First-principles data

an O vacancy near the interface of amorphous Al2O3 on amorphous SiO2, 1.2 Å into the amorphous Al2O3 from interface 1
functional: HISS
remark: one site in one model; a metastable level in HSE06; includes a wider rearrangement of the stack; the same calculation in HSE06 missed its lab check
(+1/0) charge transition level above the a-Al<sub>2</sub>O<sub>3</sub> VBM: 4.13 eV